First-principles data

- Si, Na-Al pair (Na_i–Al_Si), charge 0, atom: Si with 3 Si at 2.34 to 2.41 Å, 1 Al at 2.50 Å and 1 Na at 2.77 Å, 2.5 Å from the defect: r²SCAN ΔSCF (remark: such values missed their lab check; one k-point can split like atoms by about 0.3 eV; the frozen core may make Si's shifts 10 to 20% too large) Si 2p XPS chemical shift relative to the defect-free host -0.42 eV, Si 2p initial-state CLS vs. defect-free bulk -0.41 eV, screening contribution to the Si 2p binding-energy shift with respect to the pristine crystal -0.01 eV
- amorphous Al2O3 on amorphous InGaZn4O7, O vacancy with added NH (charge 0; at the interface; nearest its centre are H at 0.5 Å, N at 0.5 Å and Ga at 2.1 Å) in a stack: PBEsol on HSE06 geometries (remark: atoms' shifts narrowly missed their lab check; one small model of the interface; includes a wider rearrangement of the stack; atoms move off their sites) initial-state Ga 2p binding energy shift due to the defect, for a single atom 2.1 Å from the defect centre -0.60 eV, initial-state Al 2p binding energy shift due to the defect, for a single atom 2.1 Å from the defect centre -0.33 eV, initial-state Zn 2p binding energy shift due to the defect, for a single atom 2.2 Å from the defect centre 0.15 eV, initial-state O 1s binding energy shift due to the defect, for a single atom 2.5 Å from the defect centre -0.34 eV, initial-state Zn 2p binding energy shift due to the defect, for a single atom 2.6 Å from the defect centre 0.16 eV, initial-state O 1s binding energy shift due to the defect, for a single atom 2.8 Å from the defect centre -0.05 eV
- Mo(110) slab with a p(2×1) array of O adatoms in threefold-coordinated hollows (½ monolayer), C atom (bonded to 2 H, O and C) of intact adsorbed BuOH, coverage = 0.89/nm2: RPBE ΔSCF on r²SCAN+rVV10 geometries (remark: its lab check passed, but had no case like this) BE(C 1s) relative to the Fermi edge with single-line experimental calibration 286.53 eV
- the (21-34) twin boundary in WC-type WC: r2SCAN radius of the largest sphere that contains no nucleus 1.96 angstrom
- dissociative electron attachment to gas-phase OsOCl2 yielding Cl⁻ and OsOCl: B2GP-PLYP-D3(BJ)//ωB97X-D3(BJ) (remark: not checked against measurements; includes a large, rough spin-orbit shift) thermochemical threshold at 0 K 0.29 eV
- the gas-phase dissociative electron attachment e⁻ + Ir(allyl)(CO)2 → Ir(CO)2⁻ + allyl: B2GP-PLYP-D3(BJ)//ωB97X-D3(BJ) (remark: not checked against measurements) thermochemical threshold at 0 K 1.29 eV
- rutile-type TiO2, (110) film strained 25% of the way to the lattice of WO2, space group Imma: r²SCAN+rVV10 (remark: not checked against measurements) mean Ti–X distance (X = bonded atom) 1.949 angstrom, smallest nearest-neighbor distance around Ti 1.881 angstrom, effective coordination number of Ti 5.9, maximum deviation of titanium from its ideal crystallographic position 0.11 angstrom, maximum deviation of oxygen from its ideal crystallographic position 0.01 angstrom
- the gas-phase reaction Co(CO)2(NO)(NCMe) → Co(CO)2(NO) + MeCN, NCMe: acetonitrile: a collision-limit estimate on ωB97M-V//PBE0-D3(BJ) (remark: not checked against measurements; spin-contaminated) upper bound on log10(k∞/s⁻¹) at 200 °C 8.5, upper bound on log10(k∞/s⁻¹) at 300 °C 10.2, upper bound on log10(k∞/s⁻¹) at 400 °C 11.3
- PtAl2 [Fm-3m], off-center N on Pt's site: r2SCAN (remark: not checked against measurements) relative formation energy of N (most stable site = 0) under extreme Pt-rich conditions, at which a native defect forms at no energy cost 0.00 eV, relative formation energy of N (most stable site = 0) under extreme Al-rich conditions, at which a native defect forms at no energy cost 0.00 eV, formation energy relative to the most stable N site, at the midpoint of the chemical potential range 0.00 eV
- low-cristobalite SiO2(101) (single-silanol coverage: 4.9 nm⁻²), band of the bend of CH bonded to two C and Ru (mixed with the C-C stretch of CH bonded to two C and Ru; the 3rd highest in wavenumber of 5 such; 2 modes per cell) at the reacting site after the step O-H* + RuCp2 → O-Ru(C5H5)* + CpH, computational cell 1.6 nm² in area: PBEsol (remark: not checked against measurements; the product may have lower forms; rough, from few k-points) total in-plane IR intensity per cell (both components added) 1.7 km/mol
- H-saturated Ge(100)-(2×1) dimer surface, one H per dimer atom, reaction Ge-H* + Hf(NMe2)4 → Ge-NMe2* + HfH(NMe2)3 (ligand's swap with surface hydrogen), slab model with a 1.28 nm² lateral cell: rev-vdW-DF2//r²SCAN+rVV10 (remark: not checked against measurements) energy of adsorption before reaction, with negative values for bound states -0.61 eV, overall reaction energy, from separated reactants to separated products 0.87 eV, reaction energy from separated reactants to separated products, best site found 0.79 eV, reaction energy ΔE, separated reactants → adsorbed products (before desorption) 0.19 eV, desorption energy of the volatile product 0.67 eV
- gas-phase dissociation CH2FCF3⁻ (much stretched) → CF3CH2⁻ + F, parent molecule: 1,1,1,2-tetrafluoroethane: ωB97M-V//ωB97X-D3(BJ) (remark: not checked against measurements; the ion is at best metastable) E_diss at 0 K 2.66 eV
- gas-phase dissociation APTES → Si(OEt)3 + NH2CH2CH2CH2, parent molecule: (3-aminopropyl)triethoxysilane: B2GP-PLYP-D3(BJ)//ωB97X-D3(BJ) (remark: not checked against measurements) D_0 3.96 eV
- low-density non-crystalline InGaZnO4 (mass density 5.53 g/cm³), Ga atom (bonded to 4 O at 1.81 to 1.91 Å), sample 6, generated by quenching, no defect introduced: HSE06 on r²SCAN geometries (remark: such values missed their lab check; a learned potential made the glass) NQCC C_Q for Ga-71 15.3 MHz
- antipolar orthorhombic (Pbca) ZrO2 with Ce on 12.5% of the cation sites, with the dopants filling adjacent cation planes in turn, normal to the polar phase's a axis, Zr28Ce4O64 supercell, zero stress: LDA (remark: not checked against measurements) computed bandgap (counting any defect levels) 2.11 eV
- the bcc Ta(110) / L12 Al3Sc(111) junction, listed from the bottom up, matched at 23:6 surface cells, strained by up to 1.9%, each crystal's close-packed rows turned from the last one's by 9°: PBEsol (remark: the same calculation in r2SCAN missed its lab check; an idealized interface) Wad of the Ta/Al3Sc interface with Ta below 3.30 J/m²